Computed values

1. Co4LuY3 (Cm), P = 5 GPa: r2SCAN+SOC V/N 18.5 Å3/atom
2. Bi2V2Nb3Ti (I4mm): r2SCAN V/N 18.4 Å3/atom
3. AgCu2Mo (P4/mmm): PBEsol resistivity ρ at 300 K 11.7 μΩ cm
4. SnMoW2C4 (P3m1): r2SCAN+rVV10 mean density of states in a window of roughly ±0.2 eV centred on E_F 0.337 states/eV per atom
5. ZrTl2Cl4IBr (Cm): PBEsol V/N 30.6 Å3/atom
6. W2CrSi2C5 (P3m1): LDA (remark: doubtful: it includes the strain energy of another functional's geometry) enthalpy of formation 0.35 eV atom⁻¹
7. Mg2CaBaSr2P2As2 (Cm): r2SCAN+D3(BJ) enthalpy of formation -1.26 eV atom⁻¹
8. WNb2HfO10 (P4mm): r2SCAN enthalpy of formation -2.82 eV atom⁻¹